## dissociation of adsorbed CH<sub>3</sub>CHCH<sub>2</sub> into adsorbed CH<sub>2</sub>CHCH<sub>2</sub> and adsorbed H on the Si-terminated (011) surface of PtSi (b < a < c setting) precovered with 15.8 Si per nm², surface cell area 1.58 nm²
harmonic transition-state theory on rev-vdW-DF2 results
remark: this method missed its lab check on clean surfaces' barriers; the surface itself rearranges; the barrier may be too high, as the path starts above the reactants' lowest state; the search may have missed a lower arrangement of the layer
log10(k<sub>1</sub>/s⁻¹), forward step, T = 200 °C: -5.4
log10(k<sub>1</sub>/s⁻¹), forward step, T = 300 °C: -2.0
log10(k<sub>1</sub>/s⁻¹), forward step, T = 400 °C: 0.3